First-principles data

clean (110) surface of molybdenum, reaction HfCl4 → HfCl3* + Cl* at a full inhibitor layer of butanal (bound by butanal → C4H7O* + ½ H2; 5.9 per nm²), 1.54 nm² cell by rev-vdW-DF2//r²SCAN+rVV10 (remark: not checked against measurements; a product has no bond to the surface, and might desorb; includes a rearrangement of the surface) => reaction energy to the adsorbed products, relative to the separated reactants -0.85 eV
pristine (0001) facet of β-phase Si₃N₄, B atom (bonded to 3 Cl, and to N of the surface) of intact adsorbed BCl3, coverage 0.67 per nm² by r²SCAN ΔSCF on r²SCAN+rVV10 geometries (remark: its lab check passed, but had no case like this; the surface is metastable, as it has a lower form; at best metastable, as a reacted form is lower; less sure, as electrons probably drifted into a level that the hole pulls down) => B 1s core-level binding energy (CLBE, from the surface's pre-adsorption vacuum level, aligned to one measured peak) 199.64 eV
wet-chemical oxidation of the Si-H bond in a Si(SiH₃)₂(OH)-H cluster representing silicon by aqueous HO₂⁻, 3 further explicit waters, etchant at 1 mol/L, multistep oxidation by ωB97M-V/C-PCM//B3LYP-D4 (remark: this method missed its lab check) => complexation free energy at 25 °C (reactant complex minus separated reactants) -18.0 kJ mol⁻¹, Gibbs energy of activation Δ‡G for TS1 measured from the isolated reactants (formation of the Si-O bond, 25 °C) 7.8 kJ mol⁻¹, Gibbs free energy change for forming the intermediate adduct from the separated reactants at 25 °C -6.6 kJ mol⁻¹, second transition-state free energy at 25 °C for oxygen–hydrogen bond formation with hydrogen transfer and cleavage of the Si–H and O–O bonds, referenced to infinitely separated reactants 40.6 kJ mol⁻¹, Gibbs energy ΔG of the post-reactive complex relative to the reactants at infinite separation (25 °C) -449.3 kJ mol⁻¹
diamond cubic Si [Fd-3m], N on Si's site next to Sn on Si's site, charge 0, spin 1/2, about C3v symmetry, nucleus: N with 3 Si at 1.86 to 1.87 Å, part of the defect, 2.84 Å from the atom with the most spin by r²SCAN on HSE06 geometries (remark: in a test radical the isotropic part was over 25% off the all-electron value) => ¹⁴N Fermi contact hyperfine constant 84.0 MHz, ¹⁴N anisotropic hyperfine constant b (A∥ = a + 2b) 3.68 MHz
perovskite CaTiO3 with 1 Y for Ca and 1 Al for Ti in 8 formula units, one quasi-random cell, stress-free, space group P1, pseudocubic axes a ≤ b ≤ c by PBEsol on r²SCAN+rVV10 geometries (remark: this method missed its lab check) => optical relative permittivity parallel to a 5.90, ion-clamped dielectric constant along b 5.95, ε^∞_cc 5.84
threefold-coordinated Si atom (Si_3≡Si•) near the interface of HfO₂/SiO₂ on Si(001), 0.4 Å into the Si from interface 1, the upper (001) face of Si against SiO2, total charge +1, reaction: Si-H → bare Si + H in a nearby bond by HSE (remark: one path at one site in one model; the products have a lower arrangement; this method missed its lab check) => energy of the final state relative to the neutral passivated site alone and a hole at the valence edge of Si 1.68 eV
gaseous TaF4(SMe)⁺, doublet, cation of: tetrafluoro(methanethiolato)tantalum by ωB97X-D3(BJ) => distance between the central Ta atom and a coordinating F atom 1.829 Å, distance between the tantalum and sulfur atoms 2.659 Å, smallest angle subtended at tantalum by two bonded fluorine atoms 98 °, maximum F–Ta–F valence angle 119 °, minimum F-Ta-S angle 81 °, maximum F-Ta-S angle 180 °
wurtzite gallium mononitride [P6₃mc], substitutional tantalum on the gallium site, in the growth that favours it most, with chemical potentials relative to the elements of -1.4 eV for Ta and 0 eV for Ga by r²SCAN with HSE06 band edges + a polaron self-interaction correction (remark: not checked against measurements) => E_f(q = +1, EF = E_VBM) 0.16 eV